Computed values

crystal	space group	case	theory	result
Ag1 Ni2 Sn1	Ama2	-	DFT (r2SCAN)	longest distance from Sn to its first shell of neighbours 2.880 Å
alpha-PbO2-type SnO2	Pbcn	-3% biaxial strain in the (100) plane	DFT (r2SCAN)	longest distance from Sn to its first shell of neighbours 2.108 Å; strain normal to the (100) plane 3.466 %